{"formula": "SiH2CH3 adsorbed on a CoSi(100) surface terminated by cobalt and silicon and already carrying 1.9 cyclopentadienyl ligands per square nanometer", "case": "1.56 nm² of surface per periodic cell", "xc": "rev-vdW-DF2", "shortest bond from adsorbate Si to surface Co [Å]": 2.27, "shortest bond from adsorbate Si to surface Si [Å]": 2.73, "shortest bond from adsorbate H to surface Co [Å]": 1.57, "C-H bond length within the adsorbate [Å]": 1.10, "C-Si bond length within the adsorbate [Å]": 1.90, "longest Si-H bond length within the adsorbate [Å]": 1.76}
{"formula": "ordered Hf0.5Zr0.5O2", "sg": "Pc", "case": "defect pair of an oxygen vacancy and tungsten at the hafnium position (VO–WHf), polar orthorhombic phase, Hf and Zr in alternate (001) planes, charge 0, spin 1, on the O site with 2 Hf and 2 Zr at a mean 2.19 Å, about C1 symmetry, nucleus: Zr with 6 O at 2.04 to 2.36 Å, 3.3 Å from the atom with the most spin", "xc": "PBEsol on HSE06 geometries", "net spin on the atom (in its Voronoi cell) [electrons]": 0.017}